| formula | symmetry | functional | result |
|---|---|---|---|
| Y3In4Ge | I4/mcm | DFT-r2SCAN | interband ε2 (0.5 eV) 97; interband ε2 (0.75 eV) 70; interband ε2 (1 eV) 40; interband ε2 (1.25 eV) 31; interband ε2 (1.5 eV) 23; interband ε2 (2 eV) 18 |
| Sc₅Se₇ | C2/m, #12 | DFT-r2SCAN | elastic constant (C46) 3.4 GPa |
| Cs₂I₆Mn | Fm3̄m, #225 | r²SCAN+U+rVV10 | magnetisation 0.098 T; spin polarisation at Fermi level 58 % |
| Sr₃Zn₁₁ | Immm, #71 | DFT-r2SCAN | nearest neighbours (Zn–Zn) 2.61 Å; nearest neighbours (Sr–Zn) 3.15 Å |